Simulation summary

Q: What does r2SCAN give for Si substituting for In in La3InGe in Fmmm (1 in 6)?
A: The density of states N(E) averaged over approximately E_F ± 0.4 eV is 0.794 states/eV per atom.

Q: What does MS-PBEl give for neutral Al on the P site (Al_P) in Ga4AlN4P in Imm2 (50-atom cell)?
A: The density of states N(E) averaged over approximately E_F ± 0.4 eV is 0.082 states/eV per atom.

Q: What does r2SCAN+rVV10 give for a neutral Ni vacancy in NiSn2 in Fm-3m (24-atom cell) (remark: doubtful)?
A: The density of states N(E) averaged over approximately E_F ± 0.4 eV is 0.349 states/eV per atom.

Task: estimate the r2SCAN result for Zr5Ru in C2/m.
Answer: density of states N(E) averaged over approximately E_F ± 0.4 eV 1.085 states/eV per atom

Q: What does PBEsol give for a Pt substitutional on Ag (Pt_Ag) in Pd5Au4Ag2 in P-1 (1 in 6)?
A: The density of states N(E) averaged over approximately E_F ± 0.4 eV is 0.843 states/eV per atom.

Task: estimate the AM05 result for La4PtPd3 in Pmm2.
Answer: density of states N(E) averaged over approximately E_F ± 0.4 eV 0.766 states/eV per atom

Task: estimate the r2SCAN result for beta-ZrSi.
Answer: density of states N(E) averaged over approximately E_F ± 0.4 eV 0.319 states/eV per atom

Q: What does r2SCAN give for a neutral Zn vacancy (V_Zn) in Sc4Cu2ZnAl in R-3m (32-atom cell)?
A: The density of states N(E) averaged over approximately E_F ± 0.4 eV is 0.761 states/eV per atom.

Task: estimate the HSE06 result for SrZr2Pt2 in I4/mmm.
Answer: density of states N(E) averaged over approximately E_F ± 0.4 eV 0.450 states/eV per atom

Task: estimate the r2SCAN result for a C substitutional on P (C_P) (site 3 of 5) in Mo8P5 in Pm (1 in 10).
Answer: density of states N(E) averaged over approximately E_F ± 0.4 eV 0.546 states/eV per atom

Q: What does r2SCAN+SOC give for SrMg2Sn4 in P-1?
A: The density of states N(E) averaged over approximately E_F ± 0.4 eV is 0.364 states/eV per atom.

Q: What does MS-PBEl give for NiAl7 in Fm-3m?
A: The density of states N(E) averaged over approximately E_F ± 0.4 eV is 0.408 states/eV per atom.